1. magnesium zinc oxide MgZn2O3 (P1, no. 1), neutral V_{O} center (site 2 of 6), 24-atom supercell, referenced to the pure elements: DFT-PBE formation enthalpy 4.08 eV
2. CoPtAuCu (Pmm2), (110) surface, 8.9 Å film: DFT-PBEsol (remark: doubtful) DOS spin polarization near EF -70.85 %
3. wolframite-type MgWO4 (P2/c), (001) surface, 9.9 Å film: DFT-PBEsol IP 7.19 eV
4. PtCoGeSi (Pmc21, no. 26): DFT-PBEsol density of states N(E) averaged over approximately EF ± 0.2 eV 0.241 states/eV per atom
5. Ag-Cu-Al compound Ag2CuAl (Cm, no. 8): PET-OMat-S (machine-learned potential) bulk modulus B 103 GPa
6. Li-Al-Ga compound Li21AlGa13 (R3, no. 146): MS2 density of states N(E) averaged over approximately EF ± 0.4 eV 0.178 states/eV per atom
7. Al2NP (C222, no. 21), Se_{P} center, biaxially strained by +0.8% in the ordered crystal's own (110) plane, 1 out of 8: DFT-PBE density of states N(E) averaged over approximately EF ± 0.4 eV 0.061 states/eV per atom
8. tungsten telluride WTe2, Br_{Te} center (site 1 of 2) in a sheet, 6.25% Br-doped: DFT-PBEsol density of states N(E) averaged over approximately EF ± 0.4 eV 0.207 states/eV per atom